Computed values

Crystal & Space group & Case & Functional & Remark & Solution energy at the highest saddle point, relative to bulk Mn [eV] \\
\hline
hexagonal hafnium diboride & P6/mmm, No. 191 & migration of the Mn interstitial & optB86b-vdW on r2SCAN geometries & not checked against measurements; may not be converged with the cell's size & 9.87 \\